First-principles data

Calculations on ordered Cd<sub>0.5</sub>Zn<sub>0.5</sub>S (P3m1) ((0001) biaxial strain, ε = -1%) with DFT (PBEsol) yield a V/N of 21.6 Å3/atom.
Calculations on baddeleyite-type TiO<sub>2</sub> with r2SCAN meta-GGA (remark: without LO-TO splitting) yield a maximum zone-center phonon frequency (no LO-TO splitting) of 795 cm^-1. Experiment gives TiO2 (rutile, P42/mnm) a highest zone-centre phonon of 826 cm⁻¹ (B2g, highest Raman-active mode).
Calculations on RbRaF<sub>6</sub> (Pm-3) (under uniaxial strain of -1% in the [001] direction) with DFT (PBEsol) yield a V/N of 17.2 Å3/atom.
Calculations on CsLiCdS<sub>2</sub> (P3m1) with TPSSh yield a computed band gap E<sub>g</sub> of 2.47 eV.